First-principles data

| Crystal | Case | Method | Mean Born effective charge of Ga (perpendicular to c) [e] | Mean Born effective charge of Ga (along c) [e] | Mean Born effective charge of N (perpendicular to c) [e] | Mean Born effective charge of N (along c) [e] | Mean Born effective charge of P (perpendicular to c) [e] | Mean Born effective charge of P (along c) [e] |
|---|---|---|---|---|---|---|---|---|
| wurtzite GaN with P on 8.33% of the anion sites | stress-free, Ga48P4N44 cell | r²SCAN+rVV10 | 2.64 | 2.80 | -2.73 | -2.86 | -1.60 | -2.15 |